r²SCAN predicts that a (001) slab of Hf$_{7}$Pd$_{35}$Te$_{12}$ (hafnium palladium telluride) [I4/mmm] has a specific surface energy of 0.10 J/m2. r²SCAN predicts that Bi2Al4O9 [Pbam] has an electronic contribution to the dielectric constant of 3.95, a lowest zone-centre optical mode frequency of 62 cm⁻¹ and a highest phonon frequency at Γ with the non-analytical term correction of 949 cm⁻¹. the study of doping limits (r2SCAN+rVV10, against HSE06's band edges) predicts that Bi$_{2}$In$_{4}$S$_{9}$ (bismuth indium sulfide) [P2$_{1}$/m] has an upper limit of the Fermi level under n-type doping, measured down from the CBM of 0.30 eV, a VBM-referenced Fermi energy at the hole-doping limit of 0.66 eV and a larger of the doping-limit offsets E$_{C}$ − E$_{lim}$(n) and E$_{lim}$(p) − E$_{V}$ of 0.66 eV. r²SCAN predicts that CmHf$_{6}$N$_{9}$ [R$\bar{3}$] has an incompressibility of 161 GPa. r²SCAN predicts that TaS$_{2}$ (tantalum sulfide) [P6$_{3}$/mmc] has a G of 25 GPa and a Young modulus of 61 GPa. r²SCAN gives Ho$_{3}$Pt$_{2}$ intermetallic [C2/m] a density of 12.27 g/cm³, a signed distance to the hull of all other phases (positive above) of 35 meV/atom and a DOS at the Fermi level of 0.64 per eV per atom. r2SCAN+rVV10 gives Ge4Se3S [P63mc] a G of 22 GPa and a Young modulus of 55 GPa. r2SCAN+U predicts that Rb$_{5}$AgPu$_{6}$Cl$_{36}$ (rubidium silver plutonium chloride) [R3] has a formation energy of -1.74 eV/atom.